Compound & Case & Theory & Remark & Result \\
\hline
α-cristobalite SiO$_2$(101) surface with 4.9 NH$_2$ groups per nm² & butanethiol adsorbed, surface cell area 1.63 nm² & HSE06-D3(BJ)//r2SCAN+rVV10 & not checked against measurements; the slab has a lower form; the surface is metastable, as it has a lower form & energy of molecular adsorption, with negative values meaning bound -0.72 eV \\
O-site N dopant in amorphous InGaZnO (In/Ga/Zn = 4/2/3) & O site, original bond lengths 1.85 Å (Ga), 1.87 Å (Zn), 2.14 Å (In) & HISS & a learned potential made the glass; not checked against measurements, and a related check on crystals missed; a single hole may be bound too weakly; one site in one model & effective U parameter (correlation energy) 0.65 eV \\
bare W(110) surface & ordered monolayer of the alcohol C12H26O (R-OH → RO* + ½ H2, R = dodecyl), coverage 3.54 molecules nm⁻², 1 per surface cell & r2SCAN+rVV10 on rev-vdW-DF2 geometries & not checked against measurements & energy of reaction per attached molecule starting from the unfunctionalised substrate and the gas (negative if downhill) -2.64 eV; Φ$_{bare}$ 5.02 eV \\
Ni(acac)2 adsorbed on Al/Ni-terminated NiAl(110) precovered with 1.8 acac per nm² & 1.64 nm² cell, acac: acetylacetonate & r2SCAN+rVV10//rev-vdW-DF2 & the same calculation in rev-vdW-DF2 missed its lab check on clean surfaces & surface binding energy of the adsorbate, E$_b$ (negative if bound) -2.18 eV; change in adsorption energy relative to the clean surface (positive = weaker binding) 0.17 eV \\
the aqueous cleavage of the Si-Cl bond of Si(OSiH3)2(OH)-Cl (a cluster model of SiO2 with leftover Cl) by water & 3 further explicit waters, in pure water, an alternative to the lowest path found, direct path with no adduct & r2SCAN-D4/SMD//B3LYP-D4 & this method missed its lab check & ΔG‡(25 °C, largest rise from reactants or any earlier minimum) 45.4 kJ mol⁻¹ \\
w-ZnO with 8.33% Al and 4.17% compensating vacancies on the cation sublattice & cell and ions relaxed to zero stress, one Zn$_{42}$Al$_4$O$_{48}$ SQS cell, single ferroelectric domain & LDA & the same calculation in r2SCAN+rVV10 missed its lab check & 33 component of the piezoelectric strain tensor d 12.3 pm/V; 31 component of the piezoelectric strain tensor d -6.0 pm/V; 15 component of the piezoelectric strain tensor d -13.4 pm/V; d33,f (clamped film, along c) 6.17 pm/V \\
dissociation of adsorbed cyclo[CH$_2$CHCHCHCHCH] into adsorbed C$_6$H$_6$ and H on the Co(0001) surface & - & harmonic transition-state theory on r2SCAN+rVV10//rev-vdW-DF2 & the same calculation in rev-vdW-DF2 missed its lab check on barriers & log10 k$_f$(200 °C) in s⁻¹ 9.4; log10 k$_f$(300 °C) in s⁻¹ 10.1; log10 k$_f$(400 °C) in s⁻¹ 10.6; log10 of the reverse rate coefficient in s⁻¹ per surface site at 300 °C, for unit coverages of the reacting species 3.5 \\
clean Mo(110) surface & surface Mo atom (bonded to 10 Mo, and to Cl and In of the adsorbate; 0.1 Å above the adsorbate-free surface's top heavy atom) beside reacted InCl3 (split into In (on Mo) and 3 × Cl (on Mo)), adsorbate coverage of 0.89 per nm² & PBEsol ΔSCF on r2SCAN+rVV10 geometries & its lab check passed, but had no case like this; other products may be lower & BE(Mo 3d5/2) relative to the Fermi edge with single-line experimental calibration 227.77 eV; XPS chemical shift of Mo 3d5/2 from the substrate component -0.12 eV \\